Crystal  Space group  Case  Functional  Solution energy of Mg on the Al site at saturation [eV]  Volume change per Mg atom substituting for Al [Å³]
AlCZr2 MAX phase  P63/mmc  Mg in dilute solid solution  LDA  0.43  4.8